DFT results

Task: estimate the r2SCAN result for the (0 0 1) surface plane of Ca4AuZn3 [#25].
Answer: adsorption energy of whole N2 in r2SCAN -0.59 eV

Q: What does r2SCAN give for the (010) surface of Ca3Pt4ZnAl6 [Immm]?
A: The adsorption energy of whole N2 in r2SCAN is -1.49 eV.

Q: What does r2SCAN give for the (1 3 1) surface plane of MnFeB3 [#63]?
A: The adsorption energy of whole N2 in r2SCAN is -0.34 eV.

Q: What does r2SCAN give for the (0 1 0) surface plane of Y5Ge6 [#65]?
A: The adsorption energy of whole N2 in r2SCAN is -0.76 eV.

Q: What does r2SCAN give for the (0 0 1) surface plane of Rb2Au3 [#71]?
A: The adsorption energy of whole N2 in r2SCAN is -0.09 eV.

Task: estimate the r2SCAN result for the (0 0 1) surface plane of Zr2PdGa3 [#8].
Answer: adsorption energy of whole N2 in r2SCAN -0.77 eV

Task: estimate the r2SCAN result for the (0 1 0) surface plane of SrPtIn4 [#63].
Answer: adsorption energy of whole N2 in r2SCAN -0.25 eV

Task: estimate the r2SCAN result for the (0001) surface plane of Mg2PtSi [#194].
Answer: adsorption energy of whole N2 in r2SCAN -0.43 eV

Task: estimate the r2SCAN result for the (2 1 1) surface plane of Na5Hg2 [#72].
Answer: adsorption energy of whole N2 in r2SCAN -0.07 eV

Task: estimate the r2SCAN result for the (20-1) surface of Ca2PdGa3 [Cm].
Answer: adsorption energy of whole N2 in r2SCAN -0.27 eV

Q: What does r2SCAN give for the (1 0 3) surface plane of ScCu2Si2 [#139]?
A: The adsorption energy of whole N2 in r2SCAN is -0.37 eV.

Task: estimate the r2SCAN result for the (11-20) surface of FeCo6Ga5 [P-3m1].
Answer: adsorption energy of whole N2 in r2SCAN -0.61 eV

Q: What does r2SCAN give for the (2 1 0) surface plane of ThAs2 (thorium diarsenide) [#62]?
A: The adsorption energy of whole N2 in r2SCAN is -0.31 eV.